Q: What does GGA-PBEsol give for TaZr3C4 (Pm-3m, #221)?
A: The near-Fermi-level density of states (DOS, window half-width ≈ 0.2 eV) is 0.214 states/eV per atom, the VRH Young's modulus is 466.5 GPa, the C11 is 565.8 GPa, the C12 is 112.3 GPa and the C44 is 174.2 GPa.

Task: estimate the GGA-PBEsol result for NaOH (Pbcm) (remark: doubtful).
Answer: speed of sound (longitudinal, polycrystalline) 5.313 km/s

Q: What does GGA-PBEsol give for ordered Ta0.25Nb0.75C (R-3m, #166) (on the lattice of TaNb3N4)?
A: The near-Fermi-level density of states (DOS, window half-width ≈ 0.2 eV) is 0.341 states/eV per atom.

Q: What does DFT-LDA give for Pb3Sn2Se4Te (I4mm, #107)?
A: The formation energy is -0.43 eV/atom.

Task: estimate the GGA-PBEsol result for Al3MgB8 (Pmmm, #47) (+3.6% biaxial strain in the (001) plane) (remark: without LO-TO splitting).
Answer: highest-frequency Γ mode without LO–TO splitting 948 cm-1

Task: estimate the EAM (force field) result for Au2Pd2Pt3Ni (Fmm2, #42) (+2.25% biaxial strain in the (010) plane).
Answer: volume per atom 15.2 Å3/atom

Task: estimate the r²SCAN result for Nb2Se3 (P21/m, #11) (-0.5% biaxial strain in the (001) plane).
Answer: longest Nb–neighbour distance in the first coordination sphere 3.008 angstrom and strain perpendicular to the (001) plane 0.344 %

Task: estimate the PBE+D3(BJ) result for Sn2S3Se (P3m1) (-0.5% biaxial strain in the (0001) plane).
Answer: average electron effective mass 0.34 m₀

Task: estimate the DFT-LDA result for Bi4GeTe7 (P-3m1, #164).
Answer: calculated Eg^dir 0.305 eV
As measured, Bi4GeTe7 (P-3m1) has a band gap of 0.22 eV (0 K).

Task: estimate the GGA-PBE result for LaAl2 (Cmmm).
Answer: near-Fermi-level density of states (DOS, window half-width ≈ 0.2 eV) 0.638 states/eV per atom

Task: estimate the GGA-PBE result for PbIn (Pm-3m, #221) (on the lattice of LiPb).
Answer: near-Fermi-level density of states (DOS, window half-width ≈ 0.2 eV) 0.439 states/eV per atom, mean magnitude of the group velocity on the Fermi surface 14.41 10⁵ m/s, C11 110.4 GPa, C12 127.4 GPa and C44 42.64 GPa

Task: estimate the r²SCAN result for rhombohedral Al4C3 (R-3m) (+3.6% biaxial strain in the (11-20) plane, other dimensions held).
Answer: harmonic average of the effective mass of holes over crystal directions 0.637 m₀